r2SCAN+rVV10 predicts that SrSb2 (strontium antimonide) (Pnma, orthorhombic) has an interband ε2 (0.5 eV) of 7.5, an interband ε2 (0.75 eV) of 8.4, an interband ε2 (1 eV) of 10, an interband ε2 (1.25 eV) of 11, an interband ε2 (1.5 eV) of 16 and an interband ε2 (2 eV) of 18. r2SCAN+rVV10 gives BaInAs (barium indium arsenide) (Pnma, orthorhombic) an interband ε2 (3 eV) of 13 and an interband ε2 (5 eV) of 6.6.